compound  space group  system  measured  method  remark  result
I₆LuSb  C2  freestanding sheet, 3 layers  -  r2SCAN+D3(BJ)  -  cleavage energy 0.18 J m-2
Al₄Ca₅  C2/m  -  -  r2SCAN+rVV10  -  electronic density of states near the Fermi level (within about 0.4 eV) 0.667 states/eV per atom
RuSi₂Ti₂  -  slab model of the (100) surface, about 9 Å thick (on the ordered crystal's own axes), with V for the outermost Ti  -  PBEsol  -  electronic density of states near the Fermi level (within about 0.2 eV) 0.811 states/eV per atom
S₃Sn₂  P2₁/m  -  S3Sn2 (Pnma): formation enthalpy -63 kcal/mol, or -0.546 eV/atom (298 K)  r2SCAN+rVV10  -  E_form -0.52 eV atom⁻¹
AuCu₃  I4/mmm  neutral vacancy on the Au sublattice, 32-atom cell, Cu-rich  -  PBEsol  -  E_f 1.58 eV
Br₄Cs₂I₂Tc  I4/mmm  (100) surface plane, 7.8 Å film  -  HISS  -  electronic density of states near the Fermi level (within about 0.2 eV) 0.538 states/eV per atom
Ag₅La₄Pd₂  P2/m  (100) surface plane, 14.8 Å film  -  HSE06  doubtful: it includes the strain energy of another functional's geometry  surface energy σ 0.85 J m-2
In₃Te₄Y  R3̄m  neutral vacancy on the Te sublattice (next to 3 In and 3 Y), 32-atom cell  -  HSE06  -  electronic density of states near the Fermi level (within about 0.4 eV) 0.245 states/eV per atom
Ag₇Cu  Cmmm  (100) surface plane, 15.5 Å film  -  PBEsol  -  E_vac − EF 4.35 eV
Fe₃Ni₆Pd  P2₁/m  -  -  PBEsol  -  calculated band-gap energy 0.00 eV
L12 Ni₃Sn  Pm3̄m  Lu dopant on a Sn site, 1 in 8  -  r2SCAN  -  substitutional energy -0.45 eV
C₂K₂MgO₆  R3̄m  Na dopant on a Mg site, 1 in 4  -  r2SCAN  -  lattice constant a 5.212 Å; c-axis lattice parameter 17.28 Å; average distance from the dopant site to its 6 nearest neighbors 2.314 Å; volume change per atom 2.853 %